Computed values

Q: What does DFT-PBEsol give for the band of the bend of OH bonded to Si (mixed with the motion of the slab's own bonds; Si-O stretch of OH bonded to Si; the lower in wavenumber of 2 such; 2 modes per cell) at the reacting site before the step O-HfCl3* + O → O-HfOCl2* + Cl (earlier: HfCl4 binds at O-H and loses Cl as HCl) on α-cristobalite SiO2(101) with 4.9 single silanols per nm² (1.6 nm² cell) (remark: such values missed their lab check in r2SCAN+rVV10; less sure, as it couples to atoms that were held)?
A: The harmonic wavenumber (intensity-weighted mean) is 843 cm-1.